{"formula": "Sn3Te4(211) surface", "sg": "Pm-3m", "xc": "r2SCAN meta-GGA", "remark": "perhaps lowered by a distortion", "surface energy [J/m²]": 0.1}